First-principles data

Q: What does HSE06 give for the oxygen vacancy complexed with 2 H in the vicinity of the interface of amorphous Al₂O₃ with bixbyite-type In₂O₃(001) (2.4 Å away from interface 1, within the bixbyite In₂O₃) (remark: one site in one model; the passivant doesn't stay bonded at the defect; a nearby site is lower; a lower state of another sort isn't counted; its depth differs with its charge; not checked against measurements)?
A: The binding energy (positive if bound) relative to 2 separate atoms of interstitial H 7.3 Å into the bixbyite In2O3 (Fermi level at the VBM of bixbyite In2O3) is -0.74 eV and the binding energy (positive if bound) relative to 2 separate atoms of interstitial H 7.3 Å into the bixbyite In2O3 (Fermi level at mid-gap of bixbyite In2O3) is -0.74 eV.